Simulation summary

* monoclinic HfO2 (P21/c), Mg on Hf's site next to interstitial H, net spin 1 μB at charge -2 and 0 μB at charge -3, in a metastable form at charge -2: DD-r2SCAN (remark: one charge is never the lowest (negative U); the pair isn't bound at some charges; such values missed their lab check) relaxation energy (charge -2, from the geometry of charge -3) 1.91 eV, relaxation energy (charge -3, from the geometry of charge -2) 3.29 eV